Simulation summary

| Formula | Symmetry | Case | Functional | Result |
|---|---|---|---|---|
| GeHf$_{2}$O$_{6}$ | C2, monoclinic | - | MACE-MPA-0+D3(BJ) (machine-learned potential) | volume 16.9 A^3/atom |
| KCsCl$_{2}$ | R$\bar{3}$m, rhombohedral | 6 GPa | r²SCAN | volume 29.4 A^3/atom |
| Bi$_{2}$Sn$_{6}$AuNi | C2, monoclinic | -2.25% biaxial strain parallel to (010) | PET-OMat-S (machine-learned potential) | elastic strain energy 7.931 meV per atom; avg. in-plane stress (+ = tension) -2.195 GPa |
| CsPbClBr2 | P4/mmm | - | DFT-LDA | harmonic mean of the directional hole effective masses 0.116 m₀ |